Simulation summary

[r2SCAN+rVV10] hydroxylated monoclinic ZrO2(-111), with 4.5 bridging OH per nm², carrying the product of O-H* + Ru(EtCp)(NC4H4) → O-Ru(EtCp)* + pyrrole, H2 adsorbed, lateral cell area: 1.33 nm² (remark: the precursor's own reaction is doubtful): shortest distance from the molecule's H to the surface's Zr = 2.68 Å, adsorbate net charge from Bader analysis = 0.00 e